Computed values

* tetragonal TaRuCoAl in No. 99: revPBE D(E) averaged from about 0.2 eV below to about 0.2 eV above E_F 0.564 states/eV per atom, Fermi-surface average of v_F 2.834 10⁵ m/s
* orthorhombic CoNiSi₂ in No. 31, (100) facet, 9.5-Å-thick slab: DFT (PBE) D(E) averaged from about 0.2 eV below to about 0.2 eV above E_F 0.435 states/eV per atom
* orthorhombic LiYAlSi₂ in No. 44, (100) facet, 8.1-Å-thick slab: DFT (PBEsol) (remark: doubtful) D(E) averaged from about 0.2 eV below to about 0.2 eV above E_F 0.319 states/eV per atom
* collapsed tetragonal CaFe2As2 in I4/mmm, (101) surface, 7.3 Å film: DFT (PBE) (remark: doubtful) D(E) averaged from about 0.2 eV below to about 0.2 eV above E_F 1.290 states/eV per atom
* copper (Cu), thin film exposing the (110) face, ca. 8 Å thick, outermost copper exchanged for gold: DFT (PBE) D(E) averaged from about 0.2 eV below to about 0.2 eV above E_F 0.293 states/eV per atom
* tetragonal IrRh₂Sn in No. 139: DFT (PBE) D(E) averaged from about 0.2 eV below to about 0.2 eV above E_F 1.185 states/eV per atom, Fermi-surface average of v_F 2.175 10⁵ m/s
* cubic SrPtSi in No. 198, (001) facet, 6.5-Å-thick slab: WC D(E) averaged from about 0.2 eV below to about 0.2 eV above E_F 0.416 states/eV per atom
* monoclinic NbMoS₄ in No. 8: r²SCAN+rVV10 D(E) averaged from about 0.2 eV below to about 0.2 eV above E_F 0.453 states/eV per atom
* monoclinic SnSi₅C₂ in No. 8, (010) facet, 8.9-Å-thick slab: DFT (PBE) D(E) averaged from about 0.2 eV below to about 0.2 eV above E_F 0.245 states/eV per atom
* trigonal SnSi₂Ge₃ in No. 156: DFT-LDA D(E) averaged from about 0.2 eV below to about 0.2 eV above E_F 0.056 states/eV per atom
* C49 TiSi2 in Cmcm, (001) surface, 3.6 Å film: DFT (PBE) D(E) averaged from about 0.2 eV below to about 0.2 eV above E_F 0.664 states/eV per atom
* Ti2Mo2CN3 in Imm2, (100) surface, 7.2 Å film: DFT-LDA D(E) averaged from about 0.2 eV below to about 0.2 eV above E_F 0.522 states/eV per atom
* trigonal Co₂NiSi₆ in No. 164: rev-vdW-DF2 D(E) averaged from about 0.2 eV below to about 0.2 eV above E_F 0.230 states/eV per atom
* ThRhGa in P-62m, (10-10) surface, 6.1 Å film: r2SCAN meta-GGA (remark: doubtful) D(E) averaged from about 0.2 eV below to about 0.2 eV above E_F 0.590 states/eV per atom
* rock-salt titanium carbide in No. 225, (001) facet, 10.7-Å-thick slab: DFT (PBE) D(E) averaged from about 0.2 eV below to about 0.2 eV above E_F 0.162 states/eV per atom
* BaZn2P2 in I4/mmm: optB88-vdW (remark: doubtful) D(E) averaged from about 0.2 eV below to about 0.2 eV above E_F 0.038 states/eV per atom
* RuRhAl2 in P4/mmm, (110) surface, 10.5 Å film: BLYP (remark: doubtful) D(E) averaged from about 0.2 eV below to about 0.2 eV above E_F 0.577 states/eV per atom
* trigonal PbGeCTe in No. 156, ultrathin sheet, number of layers: 2: DFT (PBE) D(E) averaged from about 0.2 eV below to about 0.2 eV above E_F 0.246 states/eV per atom
* tetragonal Sr₂CuO₂I₂ in No. 139: DFT-LDA D(E) averaged from about 0.2 eV below to about 0.2 eV above E_F 0.157 states/eV per atom
* monoclinic PdNb₂S₆ in No. 12, ultrathin sheet, 1-layer: PBE+D3(BJ) D(E) averaged from about 0.2 eV below to about 0.2 eV above E_F 0.161 states/eV per atom
* FeMnSSe in R3m, (11-20) surface, 7.0 Å film: r2SCAN meta-GGA D(E) averaged from about 0.2 eV below to about 0.2 eV above E_F 0.499 states/eV per atom, near-E_F spin polarization 32.76 %, largest atomic spin magnetic moment 3.677 μB
* WMo in Imma, (010) surface, 8.9 Å film: DFT (PBEsol) D(E) averaged from about 0.2 eV below to about 0.2 eV above E_F 0.796 states/eV per atom
* ZrTi2N3 in P-3m1, (10-10) surface, 5.3 Å film: DFT (PBEsol) D(E) averaged from about 0.2 eV below to about 0.2 eV above E_F 0.540 states/eV per atom
* orthorhombic MgCu₂O₃ in No. 59, (100) facet, 6.0-Å-thick slab: DFT (PBEsol) D(E) averaged from about 0.2 eV below to about 0.2 eV above E_F 0.763 states/eV per atom
* MgHg2 in C2/m, (001) surface, 6.8 Å film: DFT (PBE) D(E) averaged from about 0.2 eV below to about 0.2 eV above E_F 0.367 states/eV per atom
* orthorhombic TiMoCo in No. 46: DFT (PBEsol) D(E) averaged from about 0.2 eV below to about 0.2 eV above E_F 1.033 states/eV per atom
* L10 NiFe in No. 123: DFT (PBE) D(E) averaged from about 0.2 eV below to about 0.2 eV above E_F 0.592 states/eV per atom, Fermi-surface average of v_F 4.911 10⁵ m/s, near-E_F spin polarization -41.61 %, largest atomic spin magnetic moment 2.581 μB; vs measured: Fe0.5Ni0.5 (alloy, Fm-3m): ordered moment = 2.54 μB (single crystal, for Fe, 300 K, disordered, neutron scattering)
* hexagonal HfZrN₂ in No. 187, (11-20) facet, 9.4-Å-thick slab: DFT (PBE) D(E) averaged from about 0.2 eV below to about 0.2 eV above E_F 0.493 states/eV per atom
* orthorhombic Pt₂Pd₃ in No. 71, (010) facet, 7.9-Å-thick slab: DFT (PBE) D(E) averaged from about 0.2 eV below to about 0.2 eV above E_F 2.035 states/eV per atom
* In₂TeSe, thin film exposing the (110) face, roughly 9 Å in thickness, a {100} face of the cubic parent, outermost indium substituted with manganese: DFT (PBE) D(E) averaged from about 0.2 eV below to about 0.2 eV above E_F 0.433 states/eV per atom, near-E_F spin polarization -28.56 %, largest atomic spin magnetic moment 4.414 μB
* FeSb2 in Pnnm, (001) surface, 5.0 Å film: DFT (PBE) D(E) averaged from about 0.2 eV below to about 0.2 eV above E_F 0.744 states/eV per atom, near-E_F spin polarization -42.04 %, largest atomic spin magnetic moment 1.942 μB
* trigonal RuCo in No. 164, (10-10) facet, 6.9-Å-thick slab: DFT (PBE) D(E) averaged from about 0.2 eV below to about 0.2 eV above E_F 1.338 states/eV per atom, near-E_F spin polarization -26.54 %, largest atomic spin magnetic moment 1.766 μB